Compound; Symmetry; Method; Permittivity at 633 nm (ε1); Permittivity at 633 nm (ε2)
tetragonal Mn₂CoSi; I4/mmm; r²SCAN; 6.7; 21
orthorhombic TiIr₆Al₅; Immm; r²SCAN; 6.6; 16
tetragonal Sc₃MgPd₄; I4/mmm; r²SCAN; -4.7; 4.4
tetragonal BaPd₂AsP; I4/mmm; r²SCAN; 0.94; 9.8
tetragonal LaPtGa₃; I4̄m2; r²SCAN; 1.7; 19
orthorhombic CaNi₂Zn₅; Immm; r²SCAN; -11; 12
Y2Ag2In; P4/mbm; r²SCAN; -3.8; 15
YScIr2Ga4; Amm2; r²SCAN; -3.5; 18